With binary-encounter-Bethe (BEB) theory on G0W0 levels//ωB97X-D3(BJ), we obtain for gaseous PH2(NEtMe) (name: (ethylmethylamino)phosphine) (remark: not checked against measurements) a total electron-impact ionization cross section at 70 eV of 15.9 Å², a total electron-impact ionization cross section at 100 eV of 15.2 Å², a total electron-impact ionization cross section at 200 eV of 11.8 Å², a total electron-impact ionization cross section at 500 eV of 6.82 Å² and a total electron-impact ionization cross section at 1000 eV of 4.10 Å².

With transition-state theory on RPBE//r²SCAN+rVV10, we obtain for the etch step (*N)3Si(NH2) + HF(g) → (*N)3SiF + NH3(g) (HF replacing NH2, with a neighbouring group of the surface as the proton's relay) on amorphous Si3N4 substrate covered with NH2 at 4.3 per nm² and NH at 4.3 per nm² (at the silicon atom originally bound to nitrogen at 1.73, 1.73, 1.79 and 1.79 Å, with the 1.73 Å bond being cleaved, 1.16 nm² slab model) (remark: r2SCAN+rVV10 missed its lab check on barriers; a higher saddle may lie on the way; its edge-sharing tetrahedra may be unusually reactive; one patch of a glass that a learned potential made; one site of one small amorphous model; the surface is metastable, as it has a lower form) a log10 reaction rate (s⁻¹ per free site, from gas, 1 Torr, 250 °C) of -6.0, a log10 reaction rate (s⁻¹ per free site, from gas, 1 Torr, 600 °C) of -3.0, a log₁₀ of the surface reaction rate constant k (s⁻¹) from the adsorbed state at 25 °C of -11.9, a log₁₀ of the surface reaction rate constant k (s⁻¹) from the adsorbed state at 250 °C of -1.8 and a log₁₀ of the surface reaction rate constant k (s⁻¹) from the adsorbed state at 600 °C of 3.5.

With CCSD(T)//ωB97X-D3(BJ), we obtain for the gas-phase dissociation Sn(nBu)Cl2 → SnCl2 + nBu (remark: not checked against measurements) a bond strength (BDE, 0 K) of 0.90 eV.

Calculations on substitutional zinc on an tantalum site in a-Ta75Si25 (mean value over the sites sampled) with PBEsol on r²SCAN geometries (remark: not checked against measurements; a learned potential made the glass; some hops end in hardly any well; sites were chosen for an easy hop of the host's atom) yield a migration energy for exchange with a neighbouring Ta vacancy of 0.25 eV and an activation energy of the vacancy hop relative to that of Ta itself (difference in barriers minus vacancy binding) of -0.29 eV.

Calculations on perovskite BaTiO3 with 1 Ba replaced by Sr and 1 Ti by Zr in a supercell of 8 formula units (single stress-free SQS cell, R3m) with r²SCAN+rVV10 (remark: not checked against measurements) yield an average length of the bonds to zirconium of 2.084 Å, a min. Zr bond length of 2.064 Å, an effective coordination number of Zr of 6, a maximum deviation of zirconium from its ideal crystallographic position of 0.06 Å and a maximum deviation of oxygen from its ideal crystallographic position of 0.09 Å.

Calculations on the aqueous conversion of [TaO(C3H2O4)(OH)3]²⁻ (distorted octahedral, singlet, ligand bound by 2 carboxyl O) to [TaO(C3H2O4)(OH)3(H2O)]²⁻ (octahedral, singlet, ligand bound by 1 carboxyl O) (balanced by liquid water; ligand, in any protonation state: malonate) with ωB97M-V/SMD//B3LYP-D4 with no outer waters (remark: not checked against measurements) yield a standard free energy change ΔG° at 25 °C of 29.6 kJ mol⁻¹.

Calculations on the band of the C-H stretch of CH3 bonded to N (the lower in wavenumber of 2 such; 2 modes per cell) at the reacting site before the step NMe2* → NMe* + CH3* (earlier: NMe2 is adsorbed alone) on bare (0001)-oriented Ru (lateral cell size 1.0 nm²) with rev-vdW-DF2 (remark: not checked against measurements) yield a surface-normal component of the infrared intensity per cell of 16 km/mol.

With HSE06+D3(BJ), we obtain for an O vacancy with added F near the interface of amorphous Al2O3 on SnO(001) (2.7 Å into the SnO from interface 1) (remark: one site in one model) a total spin magnetisation in charge state +1 of 0.00 μB, a shortest bond length of the F atom, to Sn, charge state +1 of 2.280 Å and an IAO charge of the F atom, charge state +1 of -0.54 e.